Relaxed structures from a DFT study of the gas-phase oxidative addition Rh(C2H4)Cp + SiHCl3 → RhH(SiCl3)(C2H4)Cp

They can include metastable forms and fragments. Learned potentials proposed many of the starting structures.

A free molecule (7 C, 3 Cl, 10 H, 1 Rh and 1 Si atoms, singlet), relaxed in ωB97X-D3(BJ):
22
pbc="F F F"
Rh 0.195 -0.078 -0.196
C -0.54 1.787 -0.972
H -1.615 1.805 -0.768
H -0.004 2.682 -0.646
C -0.033 1.003 -2.022
H -0.708 0.427 -2.661
H 0.926 1.267 -2.474
C -1.543 -1.546 -0.405
H -2.24 -1.552 -1.242
C -1.709 -0.803 0.813
H -2.553 -0.162 1.063
C -0.589 -1.065 1.644
H -0.416 -0.662 2.641
C 0.294 -1.94 0.923
H 1.24 -2.33 1.295
C -0.326 -2.27 -0.329
H 0.079 -2.936 -1.09
Cl 2.954 0.209 2.088
Si 1.593 1.253 0.942
Cl 0.62 2.456 2.315
Cl 2.729 2.568 -0.169
H 1.646 -0.115 -0.75

The reactants' complex (7 C, 3 Cl, 10 H, 1 Rh and 1 Si atoms, singlet), relaxed in ωB97X-D3(BJ):
22
pbc="F F F"
Rh -0.163 -0.317 0.234
C -1.57 -0.492 -1.303
H -1.161 -0.87 -2.248
H -2.172 0.416 -1.419
C -1.864 -1.415 -0.262
H -1.655 -2.481 -0.408
H -2.688 -1.216 0.431
C 1.327 0.728 1.506
H 2.397 0.526 1.467
C 0.405 0.098 2.414
H 0.65 -0.658 3.159
C -0.875 0.601 2.107
H -1.814 0.313 2.578
C -0.736 1.586 1.048
H -1.55 2.181 0.635
C 0.649 1.725 0.742
H 1.099 2.421 0.036
Cl 2.651 -1.532 -3.714
Si 1.813 -0.515 -2.151
H 0.744 0.315 -2.69
Cl 1.214 -1.995 -0.851
Cl 3.297 0.58 -1.31
